Q: What does LAK on r2SCAN geometries give for a Zn atom (bonded to 4 O; 2.89 Å from the defect) at interstitial H (charge +1; as a hydroxyl; nearest metals Ga at 2.5 Å, Ga at 2.6 Å, In at 2.6 Å, In at 2.7 Å and In at 2.7 Å) in a-InGaZnO4 (cooling rate 3 K/ps) (remark: such values missed their lab check; a learned potential made the glass; the sign means little, as η is near 1)?
A: The electric quadrupole interaction constant C_Q(⁶⁷Zn) is -27.9 MHz.